Simulation summary

| Compound | Symmetry | Case | Theory | Remark | Result |
|---|---|---|---|---|---|
| HfO2 on In-terminated InAs(001) | - | As atom (bonded to 1 Si at 2.42 Å and 3 In at 2.67 to 2.74 Å; bonded to the added Si; 1.9 Å into the InAs from the interface) at an In dangling bond (backed by two As and one O) with Si in place of the In (charge +1; spin moment 1 μB; 0.1 Å into the InAs from the interface) in a stack | r²SCAN ΔSCF on HSE06 geometries | atoms' shifts narrowly missed their lab check; one small model of the interface; the mean of any spin-split line | As 3d XPS chemical shift relative to the average binding energy inside defect-free InAs 0.37 eV |
| CuAu-I ordered InGaAs2 | P-4m2 | Te on As's site next to a vacancy of As, In and Ga in alternate (001) planes (the real alloy is mostly random), charge 0, atom: As with 2 Ga at 2.43 to 2.47 Å and 2 In at 2.62 Å, 4.0 Å from the defect | PBEsol ΔSCF on r²SCAN geometries | such values missed their lab check; one k-point can split like atoms by about 0.3 eV | ΔBE(As 3d) vs. defect-free bulk -0.26 eV |
| cubic BAs | - | As_B–C_As pair, charge -1, atom: As with 1 C at 2.16 Å and 3 As at 2.45 to 2.47 Å, part of the defect | HSE06 ΔSCF on r²SCAN geometries | such values missed their lab check; one k-point can split like atoms by about 0.3 eV | ΔBE(As 3d) vs. defect-free bulk -0.67 eV |
| cubic AlAs | - | Be_Al defect, charge -1, atom: As with 1 Be at 2.31 Å and 3 Al at 2.45 Å, 2.3 Å from the defect | r²SCAN ΔSCF | such values missed their lab check; one k-point can split like atoms by about 0.3 eV | ΔBE(As 3d) vs. defect-free bulk -0.57 eV; initial-state As 3d binding-energy shift with respect to the pristine crystal -0.58 eV; core-hole screening component of the arsenic 3d XPS chemical shift vs. the defect-free crystal 0.01 eV |